DFT results

LiRbBr<sub>2</sub> [Immm, No. 71] was studied in PBEsol+D3, where its shear modulus (Hill average) equals 6.40 GPa, its Young's modulus (Hill average) equals 16.99 GPa, its Poisson's ratio (Hill average) equals 0.328, its longitudinal speed of sound in a polycrystal equals 2.695 km/s, its transverse speed of sound in a polycrystal equals 1.364 km/s and its elastic Debye temperature equals 145.8 K. Within LDA, AuCu<sub>3</sub>Pd [Cm, No. 8] (remark: doubtful: it includes the strain energy of another functional's geometry) is found to have an energy of mixing from PdCu4 and PdAu4 in the I4/m structure of -13.10 meV/atom. A (10-10)-oriented surface of Sn<sub>2</sub>In<sub>3</sub>PtY<sub>3</sub> [P-62m, No. 189] (film thickness 6.5 Å) was studied in r2SCAN (remark: doubtful), where its work function equals 3.65 eV. The B<sub>Ge</sub> defect in HfGeO<sub>4</sub> [C2/c, No. 15] (substituted fraction x = 1/4) was studied in DD-RSH-CAM, where its calculated widest gap near the Fermi level equals 4.787 eV, its calculated gap between filled and empty levels equals 0.000 eV, its net spin moment of the cell equals 1 μB and its largest spin moment on one atom equals 0.328 μB. The neutral V<sub>O</sub> defect (4-fold site) in Ti<sub>2</sub>MgCaO<sub>6</sub> [R3, No. 146] (40-atom supercell, elemental reference states) was studied in r2SCAN, where its formation energy equals 6.06 eV. Within PET-OMAD-S (machine-learned potential), the neutral Ag<sub>Cu</sub> defect in In<sub>4</sub>CuAg [Cccm, No. 66] (36-atom supercell, elemental reference states) is found to have a formation energy of -0.11 eV. A (010)-oriented surface of MoYN<sub>3</sub> [Pmc2<sub>1</sub>, No. 26] (film thickness 11.8 Å) was studied in HSE06, where its calculated smallest direct gap equals 2.401 eV. The Br<sub>At</sub> defect in Ca<sub>2</sub>SbAt [R-3m, No. 166] (substituted fraction x = 1/7) was studied in r2SCAN, where its substitution energy equals -0.51 eV. Within LAK, a (110)-oriented surface of zinc-blende BePo (film thickness 8.2 Å) is found to have a calculated smallest direct gap of 2.349 eV. The (001) surface of K3WS4 [I-43m] (11.4 Å film) was studied in WC, where its work function equals 3.05 eV. The neutral V<sub>O</sub> defect (3-fold site) in Ni<sub>2</sub>CaP<sub>2</sub>O<sub>8</sub> [R-3, No. 148] (simulation box of 52 atoms) was studied in r2SCAN (remark: doubtful: a label or description may not fit the structure that was computed), where its mean outward shift of the defect site's first shell of neighbours equals -0.405 Å. Within HSE12, a sheet of MgTe [R-3m] (1 layer) is found to have an electron affinity of 2.68 eV. Within PBEsol, a (110)-oriented surface of Sn<sub>2</sub>Pb<sub>3</sub>S<sub>3</sub>Se<sub>2</sub> [I4mm, No. 107] (film thickness 8.9 Å) is found to have an electron affinity of 3.65 eV. A neutral Zn-on-Sc antisite in ScRhNiZn [F-43m] (32-atom cell) was studied in r2SCAN, where its density of states within about 0.4 eV of the Fermi level equals 0.378 states/eV per atom. A (11-20)-oriented surface of Mo<sub>2</sub>VTiN<sub>4</sub> [P3m1, No. 156] (film thickness 4.2 Å) was studied in HSE06, where its calculated band gap equals 0.00 eV. Within PBEsol+DMFT, the (110) surface of RuRhCo [I4mm] (9.3 Å film) is found to have a largest lasting moment of a d shell in the paramagnet of 0.851 μB, a largest instantaneous moment of a d shell of 1.687 μB and a mass enhancement of the quasiparticles of 1.671. The (100) surface of BaPtSi3 [I4mm] (8.8 Å film) was studied in GAM, where its work function equals 3.45 eV. Within HSE06, a (0001) surface slab of Co<sub>3</sub>Nb (around 14 angstroms thick, outermost cobalt swapped out for copper) is found to have a net magnetic moment of 0.27 μB/atom. Within HISS, the (010) surface of Cd3HgSeTe3 [Cm] (6.8 Å film) is found to have a calculated smallest direct gap of 2.225 eV. The (110) surface of triclinic CuWO4 [P-1] (3.4 Å film) was studied in LDA (remark: not the ground state; doubtful), where its work function equals 6.87 eV. Zn<sub>7</sub>MgSeTe<sub>7</sub> [Pmm2, No. 25] was studied in PBEsol, where its formation energy equals -0.49 eV/atom. Within LDA, the W<sub>Ti</sub> defect in NbTi<sub>2</sub>N<sub>3</sub> [Immm, No. 71] (-2% equibiaxial strain parallel to (010), W doping level 25%) is found to have a density of states within about 0.4 eV of the Fermi level of 0.385 states/eV per atom. ZnZr<sub>2</sub>N [P6<sub>3</sub>/mmc, No. 194] was studied in HSE06, where its density of states within about 0.4 eV of the Fermi level equals 0.322 states/eV per atom. Within r2SCAN, a (010)-oriented surface of AlPt<sub>3</sub>Mg<sub>2</sub> [Cmmm, No. 65] (film thickness 18.5 Å) is found to have a density of states within about 0.2 eV of the Fermi level of 0.309 states/eV per atom. The Mg<sub>Cd</sub> defect (site 1 of 2) in HgCdSSe [Pm, No. 6] (substituted fraction x = 1/8) was studied in GW (G0W0 from r2SCAN) (remark: doubtful: the k-mesh, or the interpolation on it, may be too coarse), where its calculated widest gap near the Fermi level equals 0.494 eV and its calculated gap between filled and empty levels equals 0.494 eV. SnZnCSe [I2<sub>1</sub>2<sub>1</sub>2<sub>1</sub>, No. 24] was studied in TPSS (remark: doubtful: it includes the strain energy of another functional's geometry), where its formation energy equals 0.22 eV/atom. AlCuZn<sub>2</sub>Ca<sub>2</sub> [Cmcm, No. 63] was studied in OFR2 (remark: doubtful: it includes the strain energy of another functional's geometry), where its energy of mixing from Ca2Zn3Al and Ca2Cu3Al in the P63/mmc structure equals 0.781 meV/atom. Within HSE12, Cu<sub>6</sub>Ag<sub>6</sub>Ru<sub>3</sub>Co [Pm, No. 6] (remark: doubtful: it includes the strain energy of another functional's geometry) is found to have an energy of mixing from Co2Ag3Cu3 and Ru2Ag3Cu3 in the R-3m structure of -64.69 meV/atom. The Ni<sub>Ga</sub> defect in D03 GaFe<sub>3</sub> (substituted fraction x = 1/8) was studied in PBEsol+DMFT, where its largest lasting moment of a d shell in the paramagnet equals 2.384 μB and its largest instantaneous moment of a d shell equals 2.652 μB. A neutral Al-on-Mn antisite in TaVMn2Ir2Al2 [P-4m2] (32-atom cell) was studied in SCAN, where its density of states within about 0.4 eV of the Fermi level equals 0.489 states/eV per atom. Within LDA, the neutral In<sub>Ga</sub> defect (next to 4 Sb) in Ga<sub>3</sub>InP<sub>2</sub>Sb<sub>2</sub> [P-4m2, No. 115] (32-atom supercell, elemental reference states) (remark: doubtful: it includes the strain energy of another functional's geometry) is found to have a formation energy of 0.23 eV. Ni substituting for Ag (site 1 of 3) in PdAu2Ag5 [Pbam] (10% Ni) was studied in HSE06, where its density of states within about 0.4 eV of the Fermi level equals 0.285 states/eV per atom.